## Sc₂Mg₃Ag₂Au (P-4m2)
r²SCAN results
Au-site Vzz: 3.06 ×10²¹ V/m²
gold electric field gradient (EFG) asymmetry parameter: 0.00

## Ag₁₄AuIn (Amm2)
r²SCAN results
Au-site Vzz: -4.67 ×10²¹ V/m²
gold electric field gradient (EFG) asymmetry parameter: 0.10
magnitude of CQ(Au): 61.8 MHz
position of the highest-frequency peak in the gold NQR spectrum: 30.9 MHz

## SrIrF₆·2H₂O (P2₁/c)
r²SCAN results
Ir-site Vzz: -43.0 ×10²¹ V/m²
iridium electric field gradient (EFG) asymmetry parameter: 0.05

## Ba₃Au₄In₄ (I-43m)
r²SCAN results
Au-site Vzz: -8.98 ×10²¹ V/m²
gold electric field gradient (EFG) asymmetry parameter: 0.00

## CaLa₃Zn₂ (P4/mmm)
r²SCAN results
Ca-site Vzz: 0.67 ×10²¹ V/m²
calcium electric field gradient (EFG) asymmetry parameter: 0.00
magnitude of CQ(Ca): 0.659 MHz
position of the highest-frequency peak in the calcium NQR spectrum: 0.141 MHz
Zn-site Vzz: 0.41 ×10²¹ V/m²
zinc electric field gradient (EFG) asymmetry parameter: 0.00

## MoPd₄Pt₄ (I4/mmm)
r²SCAN results
Pt-site Vzz: -9.88 ×10²¹ V/m²
platinum electric field gradient (EFG) asymmetry parameter: 0.26

## Ti₂Pt₂Zn (P4/mbm)
r²SCAN results
Pt-site Vzz: 18.8 ×10²¹ V/m²
platinum electric field gradient (EFG) asymmetry parameter: 0.46

## La2YAu (Imm2)
r²SCAN results
Au-site Vzz: -14.3 ×10²¹ V/m²
gold electric field gradient (EFG) asymmetry parameter: 0.29
magnitude of CQ(Au): 189 MHz
position of the highest-frequency peak in the gold NQR spectrum: 95.9 MHz

## Pt₂Cu₂Au (Cmmm)
r²SCAN results
Pt-site Vzz: 4.55 ×10²¹ V/m²
platinum electric field gradient (EFG) asymmetry parameter: 0.41

## NiPd3Pt4 (C2/m)
r²SCAN results
Ni-site Vzz: 3.60 ×10²¹ V/m²
nickel electric field gradient (EFG) asymmetry parameter: 0.26
magnitude of CQ(Ni): 14.1 MHz
position of the highest-frequency peak in the nickel NQR spectrum: 7.13 MHz

## Sr₃Pt₂Ga₄ (C2/m)
r²SCAN results
Pt-site Vzz: 25.2 ×10²¹ V/m²
platinum electric field gradient (EFG) asymmetry parameter: 0.45

## AgAu2Sn6 (C2/m)
r²SCAN results
Au-site Vzz: 1.93 ×10²¹ V/m²
gold electric field gradient (EFG) asymmetry parameter: 0.43
magnitude of CQ(Au): 25.6 MHz
position of the highest-frequency peak in the gold NQR spectrum: 13.2 MHz

## Zr₂AuIn (I4/mmm)
r²SCAN results
Au-site Vzz: -16.9 ×10²¹ V/m²
gold electric field gradient (EFG) asymmetry parameter: 0.00

## Pd₅Ag₅Au₂ (C2/m)
r²SCAN results
Au-site Vzz: -4.39 ×10²¹ V/m²
gold electric field gradient (EFG) asymmetry parameter: 0.54
magnitude of CQ(Au): 58.1 MHz
position of the highest-frequency peak in the gold NQR spectrum: 30.4 MHz

## Ti3NiIr2In2Al (Amm2)
r²SCAN results
Ir-site Vzz: 24.1 ×10²¹ V/m²
iridium electric field gradient (EFG) asymmetry parameter: 0.57

## Gd₄IrIn (F-43m)
r²SCAN results
Ir-site Vzz: 27.7 ×10²¹ V/m²
iridium electric field gradient (EFG) asymmetry parameter: 0.27
magnitude of CQ(Ir): 547 MHz
position of the highest-frequency peak in the iridium NQR spectrum: 277 MHz

## CaLaPtAg (Amm2)
r²SCAN results
Pt-site Vzz: -26.0 ×10²¹ V/m²
platinum electric field gradient (EFG) asymmetry parameter: 0.58

## Li₄MgPt₂Al (P-4m2)
r²SCAN results
Pt-site Vzz: 6.66 ×10²¹ V/m²
platinum electric field gradient (EFG) asymmetry parameter: 0.73

## CoIr₆Pt (C2/m)
r²SCAN results
Pt-site Vzz: -3.31 ×10²¹ V/m²
platinum electric field gradient (EFG) asymmetry parameter: 0.22

## HgBiAs (Cmcm)
r²SCAN+rVV10 results
Hg-site Vzz: 10.7 ×10²¹ V/m²
mercury electric field gradient (EFG) asymmetry parameter: 0.55
magnitude of CQ(Hg): 100 MHz
position of the highest-frequency peak in the mercury NQR spectrum: 52.6 MHz

## Y₂Ni₃IrGe₄ (P-4m2)
r²SCAN results
Y-site Vzz: 1.11 ×10²¹ V/m²
Ir-site Vzz: -8.21 ×10²¹ V/m²
iridium electric field gradient (EFG) asymmetry parameter: 0.00
magnitude of CQ(Ir): 162 MHz
position of the highest-frequency peak in the iridium NQR spectrum: 81.0 MHz

## TiMoPt2 (P4/mmm)
r²SCAN results
Mo-site Vzz: 2.58 ×10²¹ V/m²

## Ba₅In₂Bi (I4/mcm)
r²SCAN results
In-site Vzz: 5.98 ×10²¹ V/m²
indium electric field gradient (EFG) asymmetry parameter: 0.23
magnitude of CQ(In): 112 MHz
position of the highest-frequency peak in the indium NQR spectrum: 18.5 MHz
Bi-site Vzz: 7.54 ×10²¹ V/m²
bismuth electric field gradient (EFG) asymmetry parameter: 0.00

## Sr₃Ir (Cmcm)
r²SCAN+rVV10 results
Ir-site Vzz: -5.17 ×10²¹ V/m²
iridium electric field gradient (EFG) asymmetry parameter: 0.58
magnitude of CQ(Ir): 102 MHz
position of the highest-frequency peak in the iridium NQR spectrum: 53.8 MHz